At the PBEsol+DMFT level, the point defect Mn_Hf in cubic Hf3N4 (16.7% Mn-doped) shows a max. long-lived d moment (PM state) of 2.912 μB and a maximum equal-time d-shell moment of 3.172 μB.
At the PBEsol+DMFT level, tetragonal Ti2Mn2NiRuAl2 [P-4m2] shows a max. long-lived d moment (PM state) of 2.556 μB and a maximum equal-time d-shell moment of 2.938 μB.
At the PBEsol+DMFT level, trigonal Ti2Co3Ga [P-3m1] shows a max. long-lived d moment (PM state) of 0.517 μB, a maximum equal-time d-shell moment of 1.602 μB and a m*/m_band of 1.764.
At the PBEsol+DMFT level, the point defect Zn_Fe (site 4 of 5) in monoclinic Fe5Co3B4 [Cm] (1 of 15 replaced) shows a max. long-lived d moment (PM state) of 1.458 μB and a maximum equal-time d-shell moment of 2.169 μB.
At the PBEsol+DMFT level, tetragonal MnFe3Ni (110) [I4mm] (thickness t = 5.9 Å) shows a max. long-lived d moment (PM state) of 2.652 μB and a maximum equal-time d-shell moment of 3.119 μB.
At the PBEsol+DMFT level, ScZnRhO4 [Imma] shows a max. long-lived d moment (PM state) of 0.000 μB and a maximum equal-time d-shell moment of 1.024 μB.
According to PBEsol+DMFT, orthorhombic Cr3Co [Immm] has a max. long-lived d moment (PM state) of 0.618 μB, a maximum equal-time d-shell moment of 1.962 μB and a m*/m_band of 1.715.
According to PBEsol+DMFT, orthorhombic Fe5Pt6Ni [Cmmm] has a max. long-lived d moment (PM state) of 2.773 μB and a maximum equal-time d-shell moment of 2.944 μB.